compound & case & method & remark & result \\
\hline
HfCl4 adsorbed on bare amorphous InGaZnO4 & coverage 0.86 per nm², intact & r2SCAN+rVV10 & not checked against measurements; one small patch, and a learned potential made the glass & adsorption energy (negative if bound) -3.81 eV \\
GaCl3 adsorbed on Ru(0001), with a quarter layer of O in hcp hollows (2×2) & coverage 0.99 per nm², intact & r2SCAN+rVV10 & not checked against measurements; counts from the monomer, though the vapour can be largely dimers; at best metastable, as a reacted form is lower in r2SCAN+rVV10 & adsorption energy (negative if bound) -2.11 eV \\
Ir(111) with a quarter monolayer of O adsorbed at fcc hollows in a (2×2) pattern & C atom (in C4O4W; bonded to O and W, and to Ir of the surface) of reacted W(CO)6 (split into C4O4W (on Ir and O) and 2 × CO (on Ir)), adsorbed at an areal density of 0.98/nm² & PBEsol ΔSCF on r2SCAN+rVV10 geometries & its lab check passed, but had no case like this; other products may be lower & core-level C 1s binding energy (from the Fermi level, calibrated to one measured line) 285.52 eV \\
amorphous Si$_{3}$N$_{4}$ surface with 4.3 NH$_{2}$ nm⁻² and 4.3 NH nm⁻² & iodoethane adsorbed, 1.16 nm² periodic slab model & rev-vdW-DF2//r2SCAN+rVV10 & not checked against measurements; one patch of a glass that a learned potential made; the slab has a lower form & molecular adsorption energy (negative if bound) -0.52 eV \\
TiO$_{2}$ (anatase, 16 f.u.) with 1 of the Ti sites occupied by Ba and 1 of the O sites vacant & lowest arrangement found, stress-free, space group Pm, the ideal anatase cell's axes a ≤ b, single domain at 0 K and fixed strain & LDA & the same calculation in r2SCAN+rVV10 missed its lab check; the anatase cell is partly reconstructed; functionals disagree on whether it's polar; the cell is polar, so this may be a frozen ferroelectric's response & permittivity between fields of ±1 MV/cm (along a) 68.1; polarization induced by 1 MV/cm (along a) 5.94 μC/cm²; energy density stored at 1 MV/cm (along a) 2.47 J/cm³ \\
amorphous phase of HfSiO$_{4}$ & one He atom, at the transition state in one cell's bottleneck window, ringed by 3 hafnium, 2 silicon and 5 oxygen atoms, centered 2.01 Å from the nearest atom of the unperturbed matrix, closest approach 2.28 Å between helium and oxygen & r2SCAN+rVV10 & a learned potential made the glass & harmonic wavenumber of the guest with the glass held still (highest mode) 540 cm-1; harmonic wavenumber of the guest with the glass held still (2nd highest mode) 300 cm-1 \\
gaseous ZrCl(OMe) & name: chloro(methoxo)zirconium & r2SCAN-D4//ωB97X-D3(BJ) & not checked against measurements; a ground state's spin is unsure; not a one-electron transition, so may not be a spectrum's first strong band & vertical ionization energy 6.84 eV \\
amorphous In-Ga-Zn oxide (In:Ga:Zn = 3:2:1) & O atom (neighbours Ga at 1.92 Å (which has 5 O), In at 2.09 Å (5 O), In at 2.16 Å (6 O), In at 2.47 Å (5 O); 3.69 Å from the defect) at an O vacancy (charge +2; the missing O was bonded to 2 In and 2 Ga; nearest metals In at 2.2 Å, Ga at 2.2 Å, Ga at 2.3 Å, In at 2.4 Å and In at 3.0 Å) & LAK ΔSCF on r2SCAN geometries & not checked against measurements; a learned potential made the glass; includes a lasting rearrangement of the glass; without the cell's charged background, about 0.2 eV higher per unit of positive charge & core-level O 1s binding-energy shift (relative to its element's mean in the defect-free film) -0.34 eV \\
OH-terminated amorphous TiO$_{2}$ (4.1 OH nm⁻²) & reaction O-H* + TiCl4 → O-TiCl3* + HCl at a full inhibitor layer of aniline (bound by aniline + OH* → C6H6N* + H2O; 2.7 per nm²), at a gas pressure of 10 Pa, in a 1.46 nm² simulation cell & transition-state theory on optB88-vdW//r2SCAN+rVV10 & not checked against measurements; one patch of a glass that a learned potential made; with estimated vibrations & Arrhenius activation energy of the reaction from the adsorbed state (250 °C) 0.71 eV; log10 of the rate constant of the reaction from the adsorbed state in s⁻¹ (250 °C) 6.2; Arrhenius activation energy of desorption of the gaseous product (250 °C) 0.29 eV; log10 of the rate constant of desorption of the gaseous product in s⁻¹ (250 °C) 12.4; log10 of the reaction probability per collision (250 °C) 0.0 \\
the reaction cyclo[CH2CH2CH2CH2CH2CH]* → cyclo[CH2CH2CH2CH2CHCH]* + H* on Si-terminated C49-TiSi2(021) (axes a < c < b) & - & RPBE//rev-vdW-DF2 & - & activation barrier from the adsorbed reactant 1.42 eV \\
ferroelectric orthorhombic (Pca2_1) Hf$_{0.5}$Zr$_{0.5}$O$_{2}$ (001) film sandwiched between short-circuited VO$_{2}$-terminated SrVO$_{3}$(001) electrodes & 8 cation planes thick, ordered alloy, cubic perovskite SrVO3 strained to fit the film, abrupt single-domain model, polarization counted from cubic fluorite & PBEsol on r2SCAN+rVV10 geometries & the same calculation in r2SCAN+rVV10 missed its lab check; the electrode is strained by up to 6.8%; an electrode reconstructed; sensitive to spin; includes any change in the interface's bonding & change in the electron barrier on polarization switching (pointing away from the electrode minus toward it) -0.07 eV \\
gaseous Ru(PhEt)(C4H6) & name: (butadiene)(ethylbenzene)ruthenium & binary-encounter-Bethe (BEB) theory on Hartree-Fock orbitals with an ωB97M-V threshold & not checked against measurements; Hartree-Fock's electronic state may differ from DFT's & electron-impact ionization rate coefficient (Maxwellian electrons, kT = 2 eV) 1.8e-15 m³/s; electron-impact ionization rate coefficient (Maxwellian electrons, kT = 3 eV) 1e-14 m³/s; electron-impact ionization rate coefficient (Maxwellian electrons, kT = 5 eV) 5.3e-14 m³/s; electron-impact ionization rate coefficient (Maxwellian electrons, kT = 10 eV) 2.4e-13 m³/s \\
GaCl$_{3}$ on a fluorinated bixbyite In$_{2}$O$_{3}$(111) slab with 10.1 surface F per nm² & molecular adsorbate, areal density 0.56 nm⁻² & r2SCAN+rVV10 & not checked against measurements; one of several forms of this termination; counts from the monomer, though the vapour can be largely dimers; a bond of the surface opens & adsorption energy (negative if bound) -2.17 eV \\
Ge & substitutional Sr & DD-RSH-CAM & an unsure finite-size correction; not converged with the cell's size; a charge may not be stable; unreliable, as a larger cell changes the relaxation energy greatly; this method missed its lab check on levels & mean phonon energy (electron capture at charge -1) 15 meV \\
gas-phase dissociative electron attachment e⁻ + GeH3(NHMe) → GeH3⁻ + NHMe & - & B2GP-PLYP-D3(BJ)//ωB97X-D3(BJ) & not checked against measurements & thermochemical threshold energy at 0 K 1.76 eV \\
one Xe atom on free-standing pristine hexagonal bilayer SiO2 & - & transition-state theory on HSE06-D3(BJ) on r2SCAN+rVV10 geometries & not checked against measurements; rough, by a factor of ten or more; no tunnelling & log10 of the rate of crossing the barrier through the sheet in s⁻¹ (per opening, from the gas at 1 bar, 25 °C) -46.4; log10 of the rate of crossing the barrier through the sheet in s⁻¹ (per opening, from the gas at 1 bar, 400 °C) -17.5 \\